* melt-quenched amorphous InGaZnO4 (quench rate 270 K/ps), Ga atom (bonded to 4 O at 1.83 to 1.89 Å) (the higher in coupling of 2 such), non-defective cell, melt-quench realization 4: LAK on r²SCAN geometries (remark: such values missed their lab check; a learned potential made the glass) ⁷¹Ga C_Q 13.7 MHz